Q: What does HSE06 (relaxed in HSE06) give for F at an interstitial site in a-In₂O₃ (site occupied as fluoride at defect charge -1, In cations 2.20, 2.23 and 2.25 Å from F, electron chemical potential at the CBM, ½F₂ reference state) (remark: a learned potential made the glass; not checked against measurements; one site in one model)?
A: The formation energy (charge -1) is -3.00 eV.

Task: estimate the harmonic transition-state theory on r²SCAN+rVV10//rev-vdW-DF2 result for the dissociation step *COOH → *CO + *OH on the (0001) facet of Ru (remark: the same calculation in rev-vdW-DF2 missed its lab check on barriers).
Answer: log10 of the forward rate constant in s⁻¹ (200 °C) 8.8, log10 of the forward rate constant in s⁻¹ (300 °C) 9.7, log10 of the forward rate constant in s⁻¹ (400 °C) 10.3 and log10 of the backward rate constant in s⁻¹ (300 °C, per site at unit coverages) 0.4

Task: estimate the r²SCAN+rVV10 result for a surface Si atom (bonded to 3 N, and to O of the adsorbate; 0.2 Å below the adsorbate-free surface's top heavy atom) beside intact adsorbed CO on pristine β-Si₃N₄(0001) (surface coverage 0.67 nm⁻²) (remark: the surface is metastable, as it has a lower form).
Answer: shortest bond length Si-N 1.70 Å, longest bond length Si-N 1.76 Å and bond length Si-O (to the adsorbate) 1.80 Å

Q: What does HSE06 (partly with r²SCAN force constants) + T-matrix and Boltzmann transport give for oxygen at the carbon position (O_C) in 4H-SiC (space group P6₃mc, hexagonal) (4H stacking, hexagonal C position, uncharged defect, O relaxed off-centre, N_def = 1·10²⁰ cm⁻³) (remark: the same calculation in r2SCAN missed its lab check; from a small supercell, whose images affect the defect strongly)?
A: The mean phonon-defect scattering rate from the force-constant change alone (2 THz) is 1.6 ns⁻¹, the mean phonon-defect scattering rate from the force-constant change alone (3 THz) is 17 ns⁻¹, the mean phonon-defect scattering rate from the force-constant change alone (4 THz) is 230 ns⁻¹, the mean phonon-defect scattering rate from the force-constant change alone (6 THz) is 120 ns⁻¹, the mean phonon-defect scattering rate from the force-constant change alone (8 THz) is 100 ns⁻¹ and the mean phonon-defect scattering rate from the force-constant change alone (12 THz) is 99 ns⁻¹.

Task: estimate the HSE06 on r²SCAN geometries result for an O atom (bonded to 1 In and 2 Ga; 2.88 Å from the defect) at an O vacancy holding two H (charge +2; as one H on metal and a hydroxyl; the missing O was bonded to 2 In and 1 Ga; nearest metals Ga at 1.8 Å, In at 2.3 Å, In at 2.4 Å, Ga at 3.2 Å and In at 3.4 Å) in a-InGaZnO₄ at a low density of 5.24 g/cm³ (remark: such values missed their lab check; a learned potential made the glass).
Answer: quadrupole coupling C_Q of ¹⁷O 5.07 MHz

Task: estimate the ωB97M-V//ωB97X-D3(BJ) result for the gas-phase dissociative electron attachment e⁻ + TiF(OH) → TiF + OH⁻ (remark: not checked against measurements).
Answer: thermochemical threshold energy at 0 K 3.49 eV

Q: What does scalar-relativistic r²SCAN give for a neutral Mn atom interacting with a neutral Au atom in vacuum (lowest-energy state found, separate α and β spatial orbitals)?
A: The expectation value of S² (0.3 Å apart) is 0.00, the expectation value of S² (0.35 Å apart) is 0.00, the expectation value of S² (0.4 Å apart) is 0.00, the expectation value of S² (0.45 Å apart) is 0.00, the expectation value of S² (0.5 Å apart) is 2.01 and the expectation value of S² (0.6 Å apart) is 2.33.

Task: estimate the r²SCAN-D4/SMD//B3LYP-D4 with 12 explicit outer waters result for the aqueous equilibrium [Co(OH)(H2O)5]²⁺ ⇌ [Co(OH)2(H2O)4]⁺ + H⁺ (remark: the same calculation in ωB97M-V/SMD missed its lab check; the method's mean absolute error on like measurements is 2.6 log units).
Answer: pKa at 25 °C 3.5

Task: estimate the ωB97M-V//ωB97X-D3(BJ) result for the dissociative attachment process e + AsOCl₂ → O⁻ + AsCl₂ in the gas phase (remark: not checked against measurements).
Answer: thermochemical threshold energy at 0 K 1.73 eV

Task: estimate the HSE06 ΔSCF on r²SCAN+rVV10 geometries result for a surface Al atom (bonded to 4 O and F, and to O of the adsorbate; 1.9 Å below the adsorbate-free surface's top heavy atom) beside intact adsorbed N2O on F-terminated amorphous Al₂O₃ (7.2 F nm⁻²) (surface coverage 0.90 nm⁻²) (remark: its lab check passed, but had no case like this; one small patch, and a learned potential made the glass; the surface is metastable, as it has a lower form; its calibration, in a metal, may not carry over).
Answer: core-level Al 2p3/2 binding energy (from the vacuum level of the adsorbate-free surface, calibrated to one measured line) 82.05 eV

Task: estimate the ωB97M-V/SMD//B3LYP-D4 result for aqueous-phase scission of the germanium–oxygen bond in GeF₃-OGe(OH)₃ (a molecular model for GeO₂) by HF (3 additional explicit water molecules, 1 M etchant, associative mechanism) (remark: this method missed its lab check).
Answer: electronic energy of the reactant complex relative to the separated reactants -41.4 kJ/mol, electronic energy of the first intermediate relative to the separated reactants (adduct) -112.8 kJ/mol, electronic energy of the second transition state relative to the separated reactants (Ge-O forms) -94.5 kJ/mol, electronic energy of the second intermediate relative to the separated reactants (adduct) -124.1 kJ/mol, electronic energy of the third transition state relative to the separated reactants (H transfer) -120.7 kJ/mol and electronic energy of the third intermediate relative to the separated reactants (adduct) -127.5 kJ/mol

Q: What does LAK on r²SCAN geometries give for an In atom (bonded to 6 O at 2.10 to 2.42 Å) in amorphous InGaO_x (In/Ga = 3/1) (quenched, defect-free, sample ID 3) (remark: such values missed their lab check, which had only other elements; a learned potential made the glass)?
A: The quadrupole coupling C_Q of ¹¹⁵In is 194 MHz.